{"formula": "Ag1 Au1 In1", "sg": "I4mm", "case": "(100) facet, 10.7 Å thick layer", "xc": "r²SCAN+SOC", "calculated electronic band gap [eV]": 0.00}
{"formula": "B1 Mg2 N3 Zn1", "sg": "I4/mmm", "xc": "DFT-LDA", "calculated electronic band gap [eV]": 0.00}
{"formula": "Al6 Sc2 Y1", "sg": "P6/mmm", "case": "(10-10) facet, 20.1 Å thick layer", "xc": "r2SCAN meta-GGA", "calculated electronic band gap [eV]": 0.00}
{"formula": "Au1 P1 Sr1", "sg": "Immm", "case": "(100) facet, 4.3 Å thick layer", "xc": "HSE06 hybrid DFT", "calculated electronic band gap [eV]": 1.01}
{"formula": "Be2 Ca1 N2", "sg": "I4/mcm", "case": "(100) facet, 8.3 Å thick layer", "xc": "HSE06 hybrid DFT", "calculated electronic band gap [eV]": 3.03}
{"formula": "La2 Ru1 Si1", "sg": "R3m", "case": "(11-20) facet, 8.4 Å thick layer", "xc": "HSE06 hybrid DFT", "calculated electronic band gap [eV]": 0.00}
{"formula": "Cs2NaUCl6", "sg": "Fm-3m", "xc": "r2SCAN meta-GGA", "calculated electronic band gap [eV]": 1.73}
{"formula": "Ir6 Mg5 Ti1", "sg": "Immm", "case": "(001) facet, 19.5 Å thick layer", "xc": "HISS", "calculated electronic band gap [eV]": 0.00}
{"formula": "Cd1 O1", "case": "(10-10)-oriented film, ~13 Å thick, outermost O replaced by S", "xc": "HSEsol", "calculated electronic band gap [eV]": 0.16}
{"formula": "Al2 Mo1 Ti3", "sg": "P-3m1", "case": "(10-10) facet, 3.9 Å thick layer", "xc": "HSE06 hybrid DFT", "calculated electronic band gap [eV]": 0.00}
{"formula": "Ba1 Sn2 Te3", "sg": "C2/c", "xc": "DFT-LDA", "calculated electronic band gap [eV]": 0.98}
{"formula": "cubic Mg2Si", "case": "(111) facet, 7.3 Å thick layer", "xc": "DFT-LDA", "calculated electronic band gap [eV]": 0.68, "observed": "bulk Mg2Si (Fm-3m): band gap 0.8 eV (approximate value)"}